First-principles data

Formula, System, Functional, Remark, "Δμ per cell along the outward normal (final minus initial surface, any gaseous product removed) [e Å]"
"Si0.5Ge0.5(100)-(2×1), with one H on each dimer atom", "etch step (*Ge)(*Si)(*SiH)GeH + F2(g) → (*Si)(*SiH)GeHF + *GeF (F2 breaking the Ge-Ge back bond), at the Ge that starts bonded to H at 1.54, Si at 2.40, Si at 2.46 and Ge at 2.44 Å, whose 2.44 Å bond breaks, 1.22 nm² cell", r²SCAN+rVV10, one random arrangement of the alloy, -0.14